| Crystal | Symmetry | Case | Method | Remark | Result |
|---|---|---|---|---|---|
| Ca2PbGeN4 | Pmn21 | - | HSE06 with spin-orbit coupling, on the junction's k-mesh | - | computed E_g of the junction material (with SOC) 1.37 eV |
| silver oxide (Ag3O) | P-31m | - | DFT (PBEsol) | - | bulk modulus 124 GPa |
| Ti4SiC2 | Cmcm | - | r2SCAN meta-GGA | - | V/N 13 Å³ per atom |
| Na2Pd6B | Fm-3m | (110) surface | r2SCAN meta-GGA | - | surface energy 1.3 J/m2 |
| AgSbTe2 (silver antimony telluride) | R-3m | - | r2SCAN meta-GGA | - | ratio of the two largest principal plasma energies (smaller/larger) 0.98; solar absorption efficiency of a flat surface 33 %; visible light transmittance of a film 10 nm thick 5 %; plasmonic quality factor −ε_1/ε_2 at 633 nm 0.00; R(633 nm) 71 %; 633 nm reflectivity contrast between light polarizations 5 points |
| NiAsO3 | R3 | - | r2SCAN+U | - | maximum on-site magnetic moment 1.70 Bohr magnetons; magnetization 0.00 T; ferromagnetic stabilization energy relative to the lowest competing magnetic order -1 meV per magnetic atom |
| Na5Sn2 intermetallic | R-3m | - | r2SCAN+rVV10 | - | formation energy from the elements -0.2 eV per atom |
| ordered FeGe0.5Si0.5 | P4/mmm | (110) face, spin-paired calculation | r2SCAN+rVV10 | - | surface energy 1.7 J/m2 |
| silver magnesium indium selenide (AgMgInSe3) | Cm | - | HSE06 with spin-orbit coupling where it matters, averaged at 300 K, over all directions | - | average hole effective mass (HSE06) 0.73 mₑ |
| vanadium iron germanide (VFe14Ge) | Cmmm | - | r2SCAN meta-GGA | - | bulk modulus 161 GPa |
| Te2Se | P63mc | - | r2SCAN meta-GGA | - | bulk modulus 20 GPa |
| lanthanum titanium oxide (La4Ti3O12) | R-3 | (10-17) face | r2SCAN+rVV10 | - | surface energy 1.4 J/m2 |
| Ag2ZrF7 | C2/c | (310) surface | r2SCAN+rVV10 | - | surface energy 0.7 J/m2 |
| Mg2Ga5 intermetallic | I4/mmm | (101) face | r2SCAN meta-GGA | - | E_vac − E_F 4.3 eV |
| ScTi9N10 | P-1 | (-121) surface | r2SCAN meta-GGA | - | E_vac − E_F 2.6 eV |
| zinc beryllium telluride (ZnBeTe2) | P-4m2 | - | r2SCAN+rVV10 with independent particles and HSE06's gap, where absorption reaches 1 per μm | by direct transitions alone, 0.54 eV above the indirect gap | threshold energy hν for an absorption coefficient of 1 per micron 3.07 eV |
| yttrium indium nitride (Y6In2N) | Fm-3m | - | r2SCAN meta-GGA | - | formation energy from the elements -0.8 eV per atom |
| CsNiAsO4 | R-3 | (0001) face | r2SCAN+U | - | ionization potential 3.9 eV |
| Ta8Ru intermetallic | I4/mmm | - | Eliashberg theory (on r2SCAN's linear response, with PBEsol's spin-orbit correction) | - | linear specific heat coefficient γ_el (r2SCAN, incl. any SOC correction) 34.31 mJ/(mol K²); r2SCAN superconducting critical temperature from the anisotropic Eliashberg equations with any spin–orbit coupling (SOC) correction applied 3.7 K; electron-phonon coupling parameter λ_el-ph 0.68; isotropic Eliashberg T_c 3.4 K; relative spread of the superconducting gap over the Fermi surface (r2SCAN, with any SOC correction) 39 %; London magnetic penetration depth of the defect-free crystal (r2SCAN plus any SOC correction) 47 nm |
| Mg3Sb2 | P-3m1 | temperature: 900, bands: hse06, carriers: holes, doping: 19 | strained cells' levels (r2SCAN, without spin-orbit coupling) | - | DP constant for holes 3.8 eV |
| Hf6C | P-31m | - | r2SCAN meta-GGA | - | V/N 20 Å³ per atom |
| FeCo7 intermetallic | Im-3m | - | r2SCAN meta-GGA | - | fraction of the positive contribution to thermal expansion canceled by modes with negative Grüneisen parameters at 300 K (r2SCAN) 0.00 %; mean linear thermal expansion coefficient at 300 K within the full quasi-harmonic approximation (r2SCAN) 8.1 ppm/K |
| Nb2Mo intermetallic | I4/mmm | - | r2SCAN+rVV10 | - | shear modulus of elasticity 57 GPa; E-modulus 156 GPa |
| SrZnB2O5 | C2 | - | phonons at Γ and the response to a field (r2SCAN) | - | zero-frequency dielectric constant ε(0) given to AMSET 7.9; effective polar phonon energy 45 meV |
| Ta3Te4 | P63/m | - | Eliashberg theory (on r2SCAN's linear response, with PBEsol's spin-orbit correction) | - | clean-limit coherence length (r2SCAN, with any SOC correction) 75 nm; λ⟨ω²⟩ (r2SCAN, with any SOC correction) 88 meV²; logarithmic average phonon frequency ω_log in r2SCAN, including any spin-orbit correction 7.6 meV |
| ScAlCO | R-3m | - | PBE0 | - | computed direct gap E_g^dir 3.14 eV; ρ 3.59 g/cm^3; signed distance to the hull of all other phases (positive above) 13 meV per atom |
| thorium rhenium aluminum boride (ThRe2Al2B) | P4/mmm | - | r2SCAN meta-GGA | - | shear modulus of elasticity 98 GPa; E-modulus 249 GPa |
| rubidium arsenide (Rb4As3) | Cmcm | - | r2SCAN+rVV10 | - | ρ 3.74 g/cm^3; signed distance to the hull of all other phases (positive above) 3 meV per atom; cohesive energy per atom 2.34 eV per atom |
| magnesium mercury selenide (Mg2HgSe3) | Cmc21 | - | HSEsol | - | computed bandgap 2.3 eV |
| TiMn2Ga5 intermetallic | I4/mmm | - | r2SCAN meta-GGA | - | V/N 15 Å³ per atom |
| AgGe2Te3 | Immm | (103) face | r2SCAN+rVV10 | - | surface energy 0.4 J/m2 |
| chalcopyrite BeSiAs2 | - | - | HSE06+D3 | - | computed direct gap E_g^dir 1.56 eV; ρ 4.28 g/cm^3; signed distance to the hull of all other phases (positive above) -117 meV per atom |